Calculated properties

r2SCAN gives an Au interstitial in beta-silicon nitride (charge-state-specific ground-state geometry) (remark: not checked against measurements) a lowest diagonal component of the elastic dipole tensor in its principal axes, for charge state +1 and a Fermi level at the valence band edge (positive if it swells the crystal) of 3.9 eV, a middle principal elastic dipole moment at charge +1, Fermi level at VBM (sign convention: positive expands the crystal) of 9.5 eV and a highest principal component of the elastic dipole tensor, P_max (charge state +1, Fermi level at the valence band maximum, positive for expansion of the host) of 9.5 eV.
r2SCAN predicts that a C-for-N substitution in cubic boron nitride (charge-state-specific ground-state geometry) (remark: not checked against measurements) has a lowest diagonal component of the elastic dipole tensor in its principal axes, for charge state +1 and a Fermi level at the valence band edge (positive if it swells the crystal) of 4.8 eV, a middle principal elastic dipole moment at charge +1, Fermi level at VBM (sign convention: positive expands the crystal) of 8.1 eV and a highest principal component of the elastic dipole tensor, P_max (charge state +1, Fermi level at the valence band maximum, positive for expansion of the host) of 8.1 eV.
r2SCAN gives a N interstitial in alpha-quartz silica (P3221) (charge-state-specific ground-state geometry) (remark: not checked against measurements) a lowest diagonal component of the elastic dipole tensor in its principal axes, for charge state -1 and a Fermi level at the valence band edge (positive if it swells the crystal) of -9.5 eV, a middle principal elastic dipole moment at charge -1, Fermi level at VBM (sign convention: positive expands the crystal) of 3.7 eV and a highest principal component of the elastic dipole tensor, P_max (charge state -1, Fermi level at the valence band maximum, positive for expansion of the host) of 4.5 eV.
DD-r²SCAN predicts that a vacancy of O in monoclinic ZrO2 (P21/c) (in its lowest form at each charge) (remark: not checked against measurements) has a lowest diagonal component of the elastic dipole tensor in its principal axes, for charge state +2 and a Fermi level at the valence band edge (positive if it swells the crystal) of -5.7 eV, a middle principal elastic dipole moment at charge +2, Fermi level at VBM (sign convention: positive expands the crystal) of 1.8 eV and a highest principal component of the elastic dipole tensor, P_max (charge state +2, Fermi level at the valence band maximum, positive for expansion of the host) of 4.5 eV.
DD-r²SCAN gives a C-for-La substitution in hexagonal lanthanum oxide (P-3m1) (charge-state-specific ground-state geometry) (remark: not checked against measurements) a lowest diagonal component of the elastic dipole tensor in its principal axes, for charge state +1 and a Fermi level at the valence band edge (positive if it swells the crystal) of -6.0 eV, a middle principal elastic dipole moment at charge +1, Fermi level at VBM (sign convention: positive expands the crystal) of -6.0 eV and a highest principal component of the elastic dipole tensor, P_max (charge state +1, Fermi level at the valence band maximum, positive for expansion of the host) of 6.9 eV.
HSE06 predicts that a Cu-for-Hf substitution in monoclinic hafnium oxide (P21/c) (charge-state-specific ground-state geometry) (remark: the supercell may bias an open shell's anisotropy; not checked against measurements) has a lowest diagonal component of the elastic dipole tensor in its principal axes, for charge state -2 and a Fermi level at the valence band edge (positive if it swells the crystal) of -1.4 eV, a middle principal elastic dipole moment at charge -2, Fermi level at VBM (sign convention: positive expands the crystal) of 3.7 eV and a highest principal component of the elastic dipole tensor, P_max (charge state -2, Fermi level at the valence band maximum, positive for expansion of the host) of 8.5 eV.
HSE06 predicts that a N interstitial in 4H-silicon carbide (charge-state-specific ground-state geometry) (remark: not checked against measurements) has a lowest diagonal component of the elastic dipole tensor in its principal axes, for charge state -1 and a Fermi level at the valence band edge (positive if it swells the crystal) of 5.8 eV, a middle principal elastic dipole moment at charge -1, Fermi level at VBM (sign convention: positive expands the crystal) of 6.2 eV and a highest principal component of the elastic dipole tensor, P_max (charge state -1, Fermi level at the valence band maximum, positive for expansion of the host) of 33.9 eV.
r2SCAN predicts that a hafnium–oxygen divacancy in monoclinic HZO (HfZrO4) (Pc) (ordered alloy, lowest-energy configuration for each charge state) (remark: not checked against measurements) has a lowest diagonal component of the elastic dipole tensor in its principal axes, for charge state -2 and a Fermi level at the valence band edge (positive if it swells the crystal) of 1.3 eV, a middle principal elastic dipole moment at charge -2, Fermi level at VBM (sign convention: positive expands the crystal) of 7.4 eV and a highest principal component of the elastic dipole tensor, P_max (charge state -2, Fermi level at the valence band maximum, positive for expansion of the host) of 14.8 eV.